DFT results

## Ba2NiOsO6 in P-3m1
r2SCAN+U results
R(450 nm): 27 %
R(550 nm): 23 %
R(633 nm): 20 %
R(650 nm): 20 %

## Ca2RhPd3Ga4 in P-4m2
r2SCAN meta-GGA results
R(450 nm): 58 %
R(550 nm): 68 %
R(633 nm): 68 %
R(650 nm): 69 %